According to r2SCAN+rVV10, a vacuum-separated Hf0.5Zr0.5O2 (001) slab containing 6 cation planes and constructed from the non-centrosymmetric orthorhombic structure (space group Pca2_1) (polar axis c, Hf and Zr in alternate planes, with 1 × (O replaced by 2 F) on each face per 26 Å² cell, faces named by its polarization as cut) (remark: not checked against measurements; the film left that phase as it relaxed, and what it became depends on the search) has a relative change in interlayer spacing from the bulk value for cation layers 1 and 2 (layer 1 at the positive face of the polarisation) of 4.0 % and a relative change in interlayer spacing from the bulk value for cation layers 2 and 3 (layer 1 at the positive face of the polarisation) of 3.7 %.

At the GGA-PBEsol level, randomly placed interstitial H atoms in cubic Al3Sc [Pm-3m, No. 221] (12.0 per 100 lattice sites, begun on the site that a learned potential chose) (remark: the interstitials may not be on their most stable site) shows a change in energy per interstitial if begun instead on the site that a DFT search chose of -0.02 eV.

At the r2SCAN ΔSCF on r2SCAN+rVV10 geometries level, an O atom (bonded to H and O, and to Al of the surface) of intact adsorbed H2O2 on non-crystalline Al2O3 carrying 7.2 fluorine atoms per nm² of surface (coverage 0.90 per nm²) (remark: its lab check passed, but had no case like this; one small patch, and a learned potential made the glass; the surface is metastable, as it has a lower form; a bond of the surface opens; less sure, as electrons probably drifted into a level that the hole pulls down) shows an O 1s core ionization energy (relative to the vacuum level of the surface with no adsorbate, calibrated using one experimental peak) of 542.34 eV, an O 1s binding energy shift relative to the substrate peak of 4.62 eV and a core-hole screening contribution to the O 1s BE shift relative to the substrate signal of 1.24 eV.

According to PBEsol (partly with r2SCAN force constants) + T-matrix, the B_Ga defect in rhombohedral ZnInGaO4 [R3m, No. 160] (ordered model, neutral) (remark: not checked against measurements; the real, disordered material conducts heat much less well) has a first (lowest) phonon-scattering resonance frequency, from phase shifts, whether sharp or broad of 2.9 THz.